First-principles data

## SiH3Cl* → SiH2Cl* + H* step on a NiSi(111) slab with Ni/Si termination and 1.9 Me-amd per nm² already adsorbed, 1.54 nm² cell, Me-amd: N,N'-dimethylacetamidinate
rev-vdW-DF2 results
remark: this method missed its lab check on clean surfaces' barriers; the layer rearranges into a higher form than its reference, and a lower one may exist; the search may have missed a lower arrangement of the layer; the barrier may be too low, as DFT didn't follow the whole path; getting through the layer probably has a higher barrier; the clean surface's cell may differ in width; the clean surface's value is doubtful; it binds differently on the clean surface
change in transition-state energy from the clean surface, with both energies relative to the gas: -0.17 eV